First-principles data

dielectric-dependent PBE0 predicts that amorphous Be0.7Mg0.3O0.73N0.18 on InAs (remark: a learned potential made the glass; this method failed its lab check) has a theoretical electronic band gap of the insulating layer of 5.828 eV.
a dielectric-dependent hybrid + spin-orbit coupling predicts that the Sr0.5Pb0.5Sn0.75Ti0.25O3–KTaO3 heterointerface on KTaO3(001) (remark: this method failed a lab check: barrier for electrons) has a conduction band discontinuity ΔEc (positive if higher in KTaO3) of -1.051 eV.
r2SCAN+rVV10 gives I-42m Zr3GeO8(101) on P-6m2 WN(0001) (remark: this method missed its lab check) a film k-value (static, out-of-plane) of 26.4.
r2SCAN+rVV10 predicts that Mo2N(001) [I41/amd]/MgTe2(100) [Pa-3] has a minimum distance across the interface d_min of 2.06 angstrom and an interface dipole barrier of -0.45 eV.
HSE06 with r2SCAN's spin-orbit shift predicts that a vertical MgPSe3/WSe2 heterostructure of monolayers has a theoretical band gap of WSe2 of 1.720 eV and a theoretical band gap of MgPSe3 of 3.039 eV.
HSE06 with r2SCAN's spin-orbit shift predicts that a vertical InSe/MoO3 heterostructure of monolayers (remark: unreliable, as it has next to no gap) has a theoretical band gap of MoO3 of 3.037 eV and a theoretical band gap of InSe of 2.388 eV.
r2SCAN+rVV10 with HSE06 band edges gives GeO2(100) [P42/mnm] on top of Bi4Si3O12(110) [I-43d] a valence band discontinuity ΔEv (positive if higher in GeO2) of -1.06 eV.
a dielectric-dependent hybrid + spin-orbit coupling gives β-AlIn0.25Ga0.75O3/β-Al0.5In0.25Ga1.25O3 on β-Ga2O3(001) a conduction band discontinuity ΔEc (positive if higher in β-Al0.5In0.25Ga1.25O3) of -0.348 eV, a theoretical band gap of β-AlIn0.25Ga0.75O3 of 5.706 eV and a theoretical band gap of β-Al0.5In0.25Ga1.25O3 of 5.159 eV.
r2SCAN predicts that CoSn on amorphous ZrO2 (remark: a learned potential made the glass; this method failed a lab check: effective work function on HfO₂) has a WF_eff of 4.301 eV.
r2SCAN predicts that the interface between VPt3 and 6H-SiC(000-1) has an interface energy per unit area of 0.74 J/m^2.
r2SCAN+rVV10 predicts that a film of TiN(001) on VN(001) has an interfacial cleavage energy of 1.34 J/m^2, an effective work of adhesion min(W_sep, 2γ_metal) of 1.34 J/m^2, a contact angle (CA) of 105 degrees and a vertical distance across the interface of 2.54 angstrom.
r2SCAN+rVV10 gives Pm-3m VRh3(100) on P4/nmm SrTiN2(001) (remark: this method failed a lab check: work of separation) a work of separation (WoS) of 2.09 J/m^2.
r2SCAN+rVV10 with HSE06 band edges predicts that Im-3m Fe(110) on F-43m CuI(110) (remark: this method failed a lab check: a barrier's change between two metals on one substrate) has an n-type barrier height of 1.10 eV and a p-type barrier height of 1.46 eV.
r2SCAN+rVV10 predicts that ZrGe2(010) [Cmcm]/VRh3(100) [Pm-3m] has a work of separation (WoS) of 5.42 J/m^2, a minimum distance across the interface d_min of 2.49 angstrom and a ΔΦ (ZrGe2 relative to VRh3) of -0.73 eV.
r2SCAN+rVV10 with HSE06 band edges gives LaOCl(001) [P4/nmm] on top of ZnAl2Te4(100) [I-4] a valence band discontinuity ΔEv (positive if higher in LaOCl) of -1.39 eV and a conduction band discontinuity ΔEc (positive if higher in LaOCl) of 2.02 eV.
r2SCAN+rVV10 with dielectric-dependent hybrid r2SCAN band edges gives I-42d CuAlSe2(110) on I-42d CuInS2(110), fit 2 a valence band discontinuity ΔEv (positive if higher in CuAlSe2) of -0.13 eV.